Computed values

## In_6 on ML 1T-PtSe2, lowest-energy structure found, unreacted with the surface
HSE06+D3(BJ)//r2SCAN+rVV10 results
remark: the same calculation in r2SCAN+rVV10 missed its lab check; the program warned about an electronic state
island binding energy per atom with respect to well-separated adatoms (> 0 if bound): 0.30 eV
per-atom atomisation energy of the adsorbed cluster into gas-phase atoms, leaving the clean slab: 2.13 eV
fragmentation energy into adsorbed clusters of 4 and 2 atoms: 0.85 eV

## hydroxylated (-111) surface of monoclinic HfO2 with 2.3 terminal OH/nm² and 2.3 bridging OH/nm², band of the O-H stretch of OH bonded to two Hf (3 modes per cell) at the reacting site before the step O-H* + O-Hf(OH)3* → (O)2Hf(OH)2* + H2O (earlier: HfCl4 binds at O-H and loses Cl as HCl, then H2O replaces the grafted group's Cl with OH, releasing HCl (three times)), in-plane cell area of 1.3 nm²
r2SCAN+rVV10 results
remark: such values missed their lab check in r2SCAN+rVV10
harmonic freq. (intensity-weighted avg.): 3751 cm⁻¹
Morse-estimated fundamental ν01: 3561 cm⁻¹
harmonic wavenumber after deuteration (H → D): 2729 cm⁻¹

## bare, unpassivated (101) surface of the anatase polymorph of TiO2, Ta atom (bonded to 5 Cl, and to O of the surface) of intact adsorbed TaCl5, adsorbed at an areal density of 0.86/nm²
r2SCAN on r2SCAN+rVV10 geometries results
ground-state Bader charge of Ta: 2.61 e
Q_Bader of Ta (final state, incl. core-hole charge): 2.33 e
Bader electrons gained by the adsorbate upon core-hole creation (overestimates the charge transfer): 0.34

## noncrystalline Ta2O5 surface with 4.7 OH per 100 Å², etch step HF(g) → F (on 1 Ta) + H (on 1 OH) (HF splitting its H-F bond, starting over Ta and O), simulation cell of 1.27 nm²
r2SCAN+rVV10 results
remark: one patch of a glass that a learned potential made; the surface is metastable, as it has a lower form
ZPE correction to the activation energy from the adsorbed state: 0.01 eV
ΔZPE (separated reactants → TS): 0.07 eV
zero-point energy correction to the adsorption energy prior to reaction: 0.07 eV
ΔZPE_rxn (separated reactants → product): 0.14 eV

## the product complex of the gas-phase ligand exchange Cu(P(CH3)3)(acac) + AlCl3 → Cu(P(CH3)3)Cl + Al(acac)Cl2, singlet; acac: acetylacetonate
ωB97X-D3(BJ) results
Cu–O distance (bond broken in the reaction): 2.83 Å
copper-oxygen bond order from Mayer analysis for the bond that the reaction breaks: 0.00
Al–Cl distance (bond broken in the reaction): 4.04 Å
aluminum-chlorine bond order from Mayer analysis for the bond that the reaction breaks: 0.04
Cu–Cl distance (bond formed in the reaction): 2.15 Å
Mayer bond order of the Cu–Cl bond formed in the reaction: 0.82

## amorphous In2O3 (a-In2O3), In atom (bonded to 5 O at 2.07 to 2.38 Å), melt-quench model no. 5, without defects
LAK on r2SCAN geometries results
remark: such values missed their lab check, which had only other elements; a learned potential made the glass
¹¹⁵In C_Q: 282 MHz

## wurtzite ZnS alloyed with Cd at 4.17% of the cation sites, zero stress, one Zn46Cd2S48 special quasirandom structure (SQS)
r2SCAN+rVV10 results
remark: not checked against measurements
longitudinal acoustic velocity along c (open circuit): 6.01 km/s

## NH2O⁻ attack on a Si(OSiH3)2(OH)-OSiH3 cluster representing SiO2 with Si–O bond rupture in aqueous medium, 3 extra explicit H2O, [etchant] = 1 M, associative pathway
ωB97M-V/SMD//B3LYP-D4 results
remark: this method missed its lab check
relative Gibbs energy of the adduct INT2 (25 °C, separated reactants as zero): 17.5 kJ/mol

## P42/nmc-phase HfO2 whose cation sites are 3.12% Y and whose anion sites are 1.56% F, zero stress, one Hf31YO63F special quasirandom structure (SQS)
r2SCAN+rVV10 results
effective number of nearest neighbors of Hf: 6.6
d_mean(Hf), bond length: 2.137 Å
d_mean(O), bond length: 2.140 Å

## an As vacancy near the interface of HfO2 on Ga-terminated GaAs(001), 1.8 Å into the GaAs from interface 1, the upper cation-terminated (001) face of GaAs against HfO2, at a site bonded to 4 Ga
HSE results
remark: one site in one model; this method missed its lab check
energy of the +3/+1 transition level relative to the valence-band edge of GaAs: 0.05 eV
depth of the (+3/+1) level below the GaAs conduction band minimum: 1.20 eV
defect level (+3/+1) above EV of a-HfO2: 2.22 eV
E_CBM(a-HfO2) − ε(+3/+1): 3.33 eV
energy of the +1/0 transition level relative to the valence-band edge of GaAs: 0.88 eV
depth of the (+1/0) level below the GaAs conduction band minimum: 0.37 eV

## NiCl–Cl bond-breaking step NiCl2* → NiCl* + Cl* on Ni-terminated δ-Ni2Si(100) (b < a < c) with 9.6 O nm⁻² preadsorbed, in-plane cell area 1.05 nm²
r2SCAN+rVV10//rev-vdW-DF2 results
remark: the same calculation in rev-vdW-DF2 missed its lab check on clean surfaces' barriers; the surface itself rearranges; an adsorbed state may be short-lived; it may split as it lands; the layer has a lower arrangement that the search missed; the barrier may be too high, as the path starts above the reactants' lowest state; the layer rearranges into a higher form than its reference, and a lower one may exist; may include a further rebuilding of the surface; the saddle is mainly another motion than the bond's breaking
activation energy from the adsorbed reactant: 0.29 eV

## HfZrO4 (Pc), Al on Hf's site next to La on Zr's site, polar orthorhombic phase, Hf and Zr in alternate (001) planes, charge -1, spin 1/2, about C1 symmetry, nucleus: Al with 5 O at 1.84 to 1.98 Å, part of the defect, 1.87 Å from the atom with the most spin
DD-PBE0 on HSE06 geometries results
remark: this charge is never the stable one
aluminum-27 nuclear quadrupole coupling eQV_zz/h: 3.21 MHz
net unpaired spin inside the atomic Voronoi polyhedron: -0.005 electrons

## bare Mo(110), band of the bend of CH bonded to two C and two Mo (mixed with the bend of CH bonded to two C and Mo; C-C stretch of CH bonded to two C and two Mo; the 6th highest in wavenumber of 7 such; 2 modes per cell) at the reacting site after the step RuCp2 → Ru(C5H5)* + C5H5*, 1.1 nm² cell
r2SCAN+rVV10 results
remark: the product may have lower forms
fraction of the band's vibrational character from the assigned motion: 56 %

## pristine β-Si3N4(0001), Si atom (in SiH3; bonded to 3 H, and to N of the surface) of reacted Si2H6 (split into SiH2 (on N and Si), H (on Si) and SiH3 (on N and Si)), adsorbed at an areal density of 0.67/nm²
r2SCAN ΔSCF on r2SCAN+rVV10 geometries results
remark: not checked against measurements; the surface is metastable, as it has a lower form; other products may be lower
Si 2p3/2 CLS vs. the Si site with 3 H and one Si as bonded neighbors in gas-phase Si2H6: 0.83 eV
initial-state Si 2p3/2 CLS vs. Si with 3 H and one Si as nearest neighbors in Si2H6 vapor: 2.32 eV
core-hole screening contribution to the Si 2p3/2 binding energy shift with respect to Si bound to 3 H and another Si in gaseous Si2H6: -1.49 eV

## 4H-SiC (P63mc), As on Si's site next to Be on Si's site, 4H polytype, charge 0, spin 1/2, on the hexagonal site of Si and the quasi-cubic site of Si, about C1 symmetry, nucleus: Si with 4 C at 1.86 to 1.90 Å, 1.86 Å from the atom with the most spin, the highest in isotropic coupling's size of 3 such
HSE results
remark: the isotropic part lacks core polarization
²⁹Si Fermi contact term: 28.8 MHz
²⁹Si anisotropic hyperfine parameter b (with A∥ = a + 2b): -1.02 MHz

## GaN, P_N–Mn_Ga pair, charge +1, spin 3/2, about Cs symmetry, nucleus: Mn with 3 N at 1.88 to 1.89 Å and 1 P at 2.21 Å, part of the defect and with the most spin
DD-PBE0 on HSE06 geometries results
remark: transition-metal guests' couplings missed their lab check; the orbital term is left out, and may be large
A_iso(⁵⁵Mn): -70.4 MHz
⁵⁵Mn dipolar HFC constant (A∥ − A_iso)/2: -8.91 MHz